At the r2SCAN meta-GGA level, orthorhombic LaNiCuZn2 (space group No. 44) shows an average Bader charge of La of 1.46 e, an average Bader charge of Ni of -0.67 e, an average Bader charge of Cu of -0.34 e and an average Bader charge of Zn of -0.23 e.
At the r2SCAN meta-GGA level, ZrPt5 (space group Cmmm) shows an average Bader charge of Zr of 1.97 e and an average Bader charge of Pt of -0.39 e.
At the r2SCAN meta-GGA level, orthorhombic Ti6GaC4 (space group No. 63) shows an average Bader volume per Ti atom of 9.3 Å^3, an average Bader volume per Ga atom of 22.4 Å^3 and an average Bader volume per C atom of 13.3 Å^3.
At the r2SCAN meta-GGA level, orthorhombic La4SnGeO (space group No. 63) shows a plasma frequency ω_p of 2.00 eV, a square root of the mean-square Fermi velocity of 2.41 ×10⁵ m/s, a ρ_0λ product of 33.2 ×10⁻¹⁶ Ω m², an ω_p,min of 1.69 eV, a largest intraband plasma frequency of 2.21 eV and a resistivity scaling figure of merit ρλ for the best axis of 27.3 ×10⁻¹⁶ Ω m².
According to HSE06 hybrid DFT, triclinic Na6Co(SO4)4·4H2O (space group No. 2) has a calculated E_g^dir of 5.11 eV.
At the r2SCAN meta-GGA level, orthorhombic Lu2RuB6 (space group No. 55) shows a Lu 5d orbital occupancy per atom of 2.1, a normalized first moment of the occupied Lu 5d projected density of states about E_F of -4.52 eV, a Lu 4f orbital occupancy per atom of 14, a normalized first moment of the occupied Lu 4f projected density of states about E_F of -4.50 eV, a Ru 4d orbital occupancy per atom of 7.0 and a normalized first moment of the occupied Ru 4d projected density of states about E_F of -3.63 eV.
According to r2SCAN meta-GGA, Ga3Al2P3S3 (space group Pmm2) has a closest Al–S contact distance of 2.18 angstrom, a closest Ga–S contact distance of 2.32 angstrom and a closest Ga–P contact distance of 2.34 angstrom.
At the r2SCAN+U level, cubic EuAmZrTiO6 (space group No. 216) shows an intensity reflection coefficient at 450 nm of 19 %, an intensity reflection coefficient at 550 nm of 16 %, an intensity reflection coefficient at 633 nm of 12 % and an intensity reflection coefficient at 650 nm of 12 %.